Simulation summary

Compound	Symmetry	System	Method	Remark	Result
titanium gold hydride (Ti3AuH3)	Pm-3n	(100) face, terminated by half a plane of TiH, with Ti2AuH2 beneath	r2SCAN	-	surface energy γ 2.08 J m-2
Zn0.75Mg0.25SiP2	I-42d	random mixed crystal	r2SCAN	-	mixing energy 9.4 meV/atom; interaction parameter Ω 0.200 eV per shared site; density 3.11 g/cc; unit-cell volume increase over the Vegard value 0.0 %
calcium iron nitride (Ca2FeN2)	C2/m	(001) face, Fe-terminated, with N beneath, from the bulk band edges	HSE06	-	conduction band minimum below the vacuum level 2.03 eV
β-Si3N4	P63/m	pair made of a silicon-on-nitrogen antisite and phosphorus incorporated on the silicon sublattice	HSE06	P_Si–Si_N(0) can rearrange into a lower defect; P_Si–Si_N can rearrange into a lower defect	E_bind (P(Si)^• + Si(N)′ -> (P(Si)–Si(N))^×, energy cost of separating the pair) 2.82 eV
CaP	P-62m	Ca and P on each other's sites, charge: 0	r2SCAN	ends as another defect, in which an exchanged atom lies far from the site that it was given	antisite pair formation energy (nearby sites) 6.52 eV
sodium indium iodide (NaInI4)	P21/c	(001) face, I-terminated, with I and Na beneath, from the bulk band edges	HSE06	-	conduction band minimum below the vacuum level 3.59 eV
yttrium zinc oxide (Y2ZnO4)	C2/m	yttrium vacancy, 4i Wyckoff site with reduced coordinates (0.11, 0, 0.45)	r²SCAN with HSE06 band edges	-	unpaired electron count at charge +3 0.00; unpaired electron count at charge 0 1; unpaired electron count at charge -1 0.00; unpaired electron count at charge -2 1; unpaired electron count at charge -3 0.00
Ga3AlO6	P-1	N on O's site, site 2i at 0.45 0.35 0.94, in the growth that favours it most	r²SCAN with HSE06 band edges	further charges may be stable	formation energy (charge 0, Fermi level at VBM) 3.06 eV; formation energy (charge -1, Fermi level at VBM) 4.99 eV
orthorhombic Bi2SiO5(100) surface	Cmc21	terminated by half a plane of O, with Bi beneath, from the bulk band edges	HSE06	-	conduction band minimum below the vacuum level 0.35 eV
Sb2Se3(100) surface	P21/m	Se-terminated, with SbSe beneath	r²SCAN+rVV10	-	mean of the two principal surface stresses (tension positive) 0.3 N/m
strontium calcium manganese oxide (Sr3CaMnO6)	R-3c	(10-11) face, O-terminated, with SrCa beneath, from the bulk band edges	HSE06	-	conduction band minimum below the vacuum level 0.53 eV
B2 NiAl	Pm-3m	Bi as a dilute alloying solute	r2SCAN	it replaces Al; with a chemical potential of -1.14 eV for the replaced atom	solution enthalpy referenced to the pure solute element 2.62 eV